Calculated properties

In-for-W substitution in a freestanding 2H-phase WS2 monolayer by r²SCAN+rVV10 (remark: a lower bound, as the guest's own compounds aren't counted; not checked against measurements) => E_f(q = 0), W-rich, μ_In = μ(solid In) 5.04 eV, E_f(q = 0), S-rich, μ_In = μ(solid In) 2.49 eV
Ga-substitutional Mg in freestanding ML GaSe by rev-vdW-DF2 (remark: not checked against measurements) => formation energy when neutral (from hcp Mg and solid Ga) 0.14 eV
vacancy of Pd in free-standing monolayer PdS2 (pentagonal) by rev-vdW-DF2 (remark: not checked against measurements) => E_form (neutral, fcc Pd reference) 2.37 eV, neutral-state formation energy at the S-rich chemical potential limit 1.79 eV, neutral-state formation energy at the Pd-rich chemical potential limit 2.37 eV
Ti on Mo's site beside O on S's site in free-standing monolayer 2H-MoS2 by hybrid DFT (HSE06) (remark: not checked against measurements) => formation energy when neutral (from hcp Ti, O2 gas, bcc Mo and α-S) -1.46 eV
2% biaxially compressed free-standing ML 2H-WSe2 containing one Nb_W defect by hybrid DFT (HSE06) (remark: depends on the cell's size; a lower bound, as the guest's own compounds aren't counted; not checked against measurements) => neutral dopant formation energy in W-rich conditions with bcc Nb as the dopant reference -0.73 eV, neutral dopant formation energy in Se-rich conditions with bcc Nb as the dopant reference -2.63 eV
vacancy–substitutional complex V_Se–Ta_Mo in a freestanding 2H-MoSe2 sheet by hybrid DFT (HSE06) (remark: not checked against measurements) => formation energy when neutral (from bcc Ta, bcc Mo and solid Se) 2.41 eV
Br on Se's site in free-standing monolayer 1T-HfSe2 by r²SCAN+rVV10 (remark: depends on the cell's size; a lower bound, as the guest's own compounds aren't counted; not checked against measurements) => E_f(q = 0), Hf-rich, μ_Br = μ(solid Br) -2.08 eV, E_f(q = 0), Se-rich, μ_Br = μ(solid Br) 0.13 eV
Ru-for-Pt substitution in a freestanding 1T-phase PtS2 monolayer by r²SCAN+rVV10 (remark: a lower bound, as the guest's own compounds aren't counted; not checked against measurements) => E_form (neutral, Pt-rich, hcp Ru reservoir) 1.01 eV, E_form (neutral, S-rich, hcp Ru reservoir) -0.10 eV
(O2)_Se in free-standing monolayer InSe by rev-vdW-DF2 (remark: a lower bound, as the guest's own compounds aren't counted; not checked against measurements) => formation energy at q = 0 under indium-rich conditions with O2 gas as the oxygen source -3.80 eV, formation energy at q = 0 under selenium-rich conditions with O2 gas as the oxygen source -2.92 eV
Ti-substitutional Nb in freestanding ML TiS3 by r²SCAN+rVV10 (remark: not checked against measurements) => formation energy when neutral (from bcc Nb and hcp Ti) 0.73 eV
an adatom of Y on free-standing monolayer h-BN by hybrid DFT (HSE06) (remark: not checked against measurements) => neutral defect formation energy (hcp yttrium reference) 3.82 eV
S-substitutional Se in freestanding ML GaS by rev-vdW-DF2 (remark: not checked against measurements) => E_f^0 referenced to solid selenium and α-sulfur 0.25 eV